Crystal & Symmetry & Method & Result \\
\hline
ZrNiAl$_3$ intermetallic & Pnma & DFT (r2SCAN) & imaginary dielectric function ε$_2$ (interband only) at 0.5 eV 47; imaginary dielectric function ε$_2$ (interband only) at 0.75 eV 30; imaginary dielectric function ε$_2$ (interband only) at 1 eV 27; imaginary dielectric function ε$_2$ (interband only) at 1.25 eV 27; imaginary dielectric function ε$_2$ (interband only) at 1.5 eV 26; imaginary dielectric function ε$_2$ (interband only) at 2 eV 22 \\
Pt$_2$Sn$_5$ intermetallic & R-3m & DFT (r2SCAN) & imaginary dielectric function ε$_2$ (interband only) at 3 eV 13; imaginary dielectric function ε$_2$ (interband only) at 5 eV 6.4 \\
Y2Pd5In & I4mm & DFT (r2SCAN) & imaginary dielectric function ε$_2$ (interband only) at 3 eV 12; imaginary dielectric function ε$_2$ (interband only) at 5 eV 7.5 \\
ErCd$_2$ intermetallic & P6/mmm & DFT (r2SCAN) & imaginary dielectric function ε$_2$ (interband only) at 3 eV 12; imaginary dielectric function ε$_2$ (interband only) at 5 eV 6.3 \\
SrSn8 & I4/mmm & DFT (r2SCAN) & imaginary dielectric function ε$_2$ (interband only) at 0.5 eV 130; imaginary dielectric function ε$_2$ (interband only) at 0.75 eV 97; imaginary dielectric function ε$_2$ (interband only) at 1 eV 76; imaginary dielectric function ε$_2$ (interband only) at 1.25 eV 51; imaginary dielectric function ε$_2$ (interband only) at 1.5 eV 43; imaginary dielectric function ε$_2$ (interband only) at 2 eV 34 \\
niobium nickel boride Nb$_2$NiB$_3$ & Fmmm & DFT (r2SCAN) & imaginary dielectric function ε$_2$ (interband only) at 3 eV 18; imaginary dielectric function ε$_2$ (interband only) at 5 eV 12 \\
Y$_3$Au$_4$Al$_2$ intermetallic & Amm2 & DFT (r2SCAN) & imaginary dielectric function ε$_2$ (interband only) at 3 eV 11; imaginary dielectric function ε$_2$ (interband only) at 5 eV 6.6 \\
Ac$_4$B$_4$Br$_5$ & C2/m & r2SCAN+rVV10 & imaginary dielectric function ε$_2$ (interband only) at 3 eV 5.5; imaginary dielectric function ε$_2$ (interband only) at 5 eV 3.1 \\
GeHf$_3$Sb$_2$Zr$_3$ & P-62m & DFT (r2SCAN) & imaginary dielectric function ε$_2$ (interband only) at 3 eV 8.5; imaginary dielectric function ε$_2$ (interband only) at 5 eV 7.4 \\
Mn$_2$Pd$_3$ intermetallic & I4/mmm & DFT (r2SCAN) & imaginary dielectric function ε$_2$ (interband only) at 0.5 eV 26; imaginary dielectric function ε$_2$ (interband only) at 0.75 eV 31; imaginary dielectric function ε$_2$ (interband only) at 1 eV 26; imaginary dielectric function ε$_2$ (interband only) at 1.25 eV 34; imaginary dielectric function ε$_2$ (interband only) at 1.5 eV 35; imaginary dielectric function ε$_2$ (interband only) at 2 eV 31 \\
V$_2$FeAl intermetallic & I4/mmm & DFT (r2SCAN) & imaginary dielectric function ε$_2$ (interband only) at 0.5 eV 60; imaginary dielectric function ε$_2$ (interband only) at 0.75 eV 43; imaginary dielectric function ε$_2$ (interband only) at 1 eV 41; imaginary dielectric function ε$_2$ (interband only) at 1.25 eV 35; imaginary dielectric function ε$_2$ (interband only) at 1.5 eV 29; imaginary dielectric function ε$_2$ (interband only) at 2 eV 21 \\
copper ruthenium oxide CuRuO$_4$ & I4$_1$/a & r2SCAN+U+rVV10 & imaginary dielectric function ε$_2$ (interband only) at 3 eV 7.0; imaginary dielectric function ε$_2$ (interband only) at 5 eV 4.0 \\
strontium copper gallium germanide SrCuGaGe$_2$ & I-4m2 & DFT (r2SCAN) & imaginary dielectric function ε$_2$ (interband only) at 3 eV 15; imaginary dielectric function ε$_2$ (interband only) at 5 eV 7.9 \\
A15 SbV$_3$ & - & DFT (r2SCAN) & imaginary dielectric function ε$_2$ (interband only) at 0.5 eV 80; imaginary dielectric function ε$_2$ (interband only) at 0.75 eV 46; imaginary dielectric function ε$_2$ (interband only) at 1 eV 39; imaginary dielectric function ε$_2$ (interband only) at 1.25 eV 45; imaginary dielectric function ε$_2$ (interband only) at 1.5 eV 38; imaginary dielectric function ε$_2$ (interband only) at 2 eV 32 \\
Nb$_{14}$WPt intermetallic & Cmmm & DFT (r2SCAN) & imaginary dielectric function ε$_2$ (interband only) at 0.5 eV 114; imaginary dielectric function ε$_2$ (interband only) at 0.75 eV 64; imaginary dielectric function ε$_2$ (interband only) at 1 eV 50; imaginary dielectric function ε$_2$ (interband only) at 1.25 eV 37; imaginary dielectric function ε$_2$ (interband only) at 1.5 eV 29; imaginary dielectric function ε$_2$ (interband only) at 2 eV 25 \\
lithium platinum antimonide Li$_2$Pt$_3$Sb$_2$ & R3m & DFT (r2SCAN) & imaginary dielectric function ε$_2$ (interband only) at 3 eV 9.5; imaginary dielectric function ε$_2$ (interband only) at 5 eV 5.8 \\
alpha-AsMn & - & DFT (r2SCAN) & imaginary dielectric function ε$_2$ (interband only) at 3 eV 10; imaginary dielectric function ε$_2$ (interband only) at 5 eV 8.5 \\
Ca3AuIn2 & P4/mmm & DFT (r2SCAN) & imaginary dielectric function ε$_2$ (interband only) at 3 eV 7.5; imaginary dielectric function ε$_2$ (interband only) at 5 eV 4.1 \\
Ti$_3$AuAl$_2$ intermetallic & P4/mmm & DFT (r2SCAN) & imaginary dielectric function ε$_2$ (interband only) at 3 eV 13; imaginary dielectric function ε$_2$ (interband only) at 5 eV 8.7 \\
VRh$_6$Pd intermetallic & P4/mmm & DFT (r2SCAN) & imaginary dielectric function ε$_2$ (interband only) at 0.5 eV 197; imaginary dielectric function ε$_2$ (interband only) at 0.75 eV 113; imaginary dielectric function ε$_2$ (interband only) at 1 eV 74; imaginary dielectric function ε$_2$ (interband only) at 1.25 eV 65; imaginary dielectric function ε$_2$ (interband only) at 1.5 eV 59; imaginary dielectric function ε$_2$ (interband only) at 2 eV 38 \\
Hf4AlC2N & P63/mmc & DFT (r2SCAN) & imaginary dielectric function ε$_2$ (interband only) at 3 eV 13; imaginary dielectric function ε$_2$ (interband only) at 5 eV 8.2 \\
LaPt$_4$Ga intermetallic & Cmmm & DFT (r2SCAN) & imaginary dielectric function ε$_2$ (interband only) at 3 eV 11; imaginary dielectric function ε$_2$ (interband only) at 5 eV 7.3 \\
Cu$_5$Au$_4$Al intermetallic & P-1 & DFT (r2SCAN) & imaginary dielectric function ε$_2$ (interband only) at 0.5 eV 110; imaginary dielectric function ε$_2$ (interband only) at 0.75 eV 45; imaginary dielectric function ε$_2$ (interband only) at 1 eV 17; imaginary dielectric function ε$_2$ (interband only) at 1.25 eV 8.6; imaginary dielectric function ε$_2$ (interband only) at 1.5 eV 5.2; imaginary dielectric function ε$_2$ (interband only) at 2 eV 5.3 \\
La$_2$RuAg intermetallic & P2/m & DFT (r2SCAN) & imaginary dielectric function ε$_2$ (interband only) at 3 eV 15; imaginary dielectric function ε$_2$ (interband only) at 5 eV 6.9 \\
NiRhPdGa intermetallic & F-43m & DFT (r2SCAN) & imaginary dielectric function ε$_2$ (interband only) at 3 eV 12; imaginary dielectric function ε$_2$ (interband only) at 5 eV 5.6 \\
Sc5P4Se & I4/m & DFT (r2SCAN) & imaginary dielectric function ε$_2$ (interband only) at 3 eV 11; imaginary dielectric function ε$_2$ (interband only) at 5 eV 9.5 \\
niobium nickel boride NbNiB & Cmcm & DFT (r2SCAN) & imaginary dielectric function ε$_2$ (interband only) at 0.5 eV 44; imaginary dielectric function ε$_2$ (interband only) at 0.75 eV 40; imaginary dielectric function ε$_2$ (interband only) at 1 eV 38; imaginary dielectric function ε$_2$ (interband only) at 1.25 eV 37; imaginary dielectric function ε$_2$ (interband only) at 1.5 eV 32; imaginary dielectric function ε$_2$ (interband only) at 2 eV 26 \\
titanium manganese selenide Ti$_6$MnSe$_2$ & P-62m & DFT (r2SCAN) & imaginary dielectric function ε$_2$ (interband only) at 3 eV 17; imaginary dielectric function ε$_2$ (interband only) at 5 eV 7.8 \\
ZnGaSnSb3 & Imm2 & r2SCAN+rVV10 & imaginary dielectric function ε$_2$ (interband only) at 3 eV 21; imaginary dielectric function ε$_2$ (interband only) at 5 eV 9.5 \\
strontium platinum germanide SrPt$_3$Ge & I4mm & DFT (r2SCAN) & imaginary dielectric function ε$_2$ (interband only) at 3 eV 11; imaginary dielectric function ε$_2$ (interband only) at 5 eV 5.8 \\
VRuIrPt intermetallic & Pmmm & DFT (r2SCAN) & imaginary dielectric function ε$_2$ (interband only) at 3 eV 27; imaginary dielectric function ε$_2$ (interband only) at 5 eV 7.3 \\
Zr2Pd4ZnAl & P-3m1 & DFT (r2SCAN) & imaginary dielectric function ε$_2$ (interband only) at 0.5 eV 67; imaginary dielectric function ε$_2$ (interband only) at 0.75 eV 40; imaginary dielectric function ε$_2$ (interband only) at 1 eV 25; imaginary dielectric function ε$_2$ (interband only) at 1.25 eV 17; imaginary dielectric function ε$_2$ (interband only) at 1.5 eV 13; imaginary dielectric function ε$_2$ (interband only) at 2 eV 8.9 \\